Calculated properties

## ordered PbS0.75Te0.25 in Pm, neutral native Te interstitial, 32-atom cell, from the pure elements
SCAN results
remark: doubtful: it includes the strain energy of another functional's geometry
ΔEf: 1.9 eV

## CsAgO in I4/mmm, neutral Cu interstitial defect, 36-atom cell, from the pure elements
DFT (r2SCAN) results
ΔEf: 1.0 eV

## ordered In0.375Ga0.5Al0.125Sb in Cm, neutral Al antisite on the In site (site 2 of 3), 48-atom cell, from the pure elements
hybrid DFT (HSE06) results
remark: doubtful: it includes the strain energy of another functional's geometry
ΔEf: -0.2 eV

## SnPt2S2Se4 in Cm, neutral missing Se atom (site 1 of 4), 36-atom cell, from the pure elements
MACE-MPA-0+D3(BJ) (machine-learned potential) results
ΔEf: 1.6 eV

## AuCuIn4 in P4/mmm, neutral missing Au atom, 24-atom cell, from the pure elements
hybrid DFT (HSE06) results
remark: doubtful: it includes the strain energy of another functional's geometry
ΔEf: 1.2 eV

## ordered In0.75Ga0.25As in P3m1, neutral missing In atom (site 2 of 3), 32-atom cell, from the pure elements
hybrid DFT (HSE06) results
remark: doubtful: it includes the strain energy of another functional's geometry
ΔEf: 4.2 eV

## Ge2Si9C in Cm, neutral Ge antisite on the Si site (site 1 of 5), 48-atom cell, from the pure elements
hybrid DFT (HSE06) results
remark: doubtful: it includes the strain energy of another functional's geometry
ΔEf: 0.2 eV

## KAlC2O6 in R-3, neutral native O interstitial, 40-atom cell, from the pure elements
DFT (LDA) results
remark: doubtful: it includes the strain energy of another functional's geometry
ΔEf: 1.6 eV